{"compound": "Ge1 Ir3 La4", "space_group": "Pmm2, No. 25", "system": "pressure: 3 GPa", "method": "r2SCAN meta-GGA", "volume [Å³/atom]": 24.0}
{"compound": "Ga1 Pd1 Pt2 Sc4", "space_group": "R-3m, No. 166", "method": "HISS", "computed electronic band gap [eV]": 0.00}
{"compound": "Co1 Ni1 P4 W2", "space_group": "P-3m1, No. 164", "system": "pressure: 4.5 GPa", "method": "r2SCAN meta-GGA", "(V − V0)/V0 [%]": -1.961}
{"compound": "B4 Pt1 V3", "space_group": "Pmmm, No. 47", "system": "(001) biaxial strain, ε = -1.5%", "method": "PBEsol+DMFT", "maximum PM-phase persistent d-shell moment [μB]": 0.273, "maximum instantaneous local moment of a d shell [μB]": 1.818, "quasiparticle mass renormalization": 1.221}